## ordered ZnSe0.25S0.5Te0.25 [No. 82]
HISS+SOC results
remark: doubtful: it includes the strain energy of another functional's geometry
mixing energy relative to Zn4Se3Te and Zn4S3Te in the I-42m structure: -1.216 meV/atom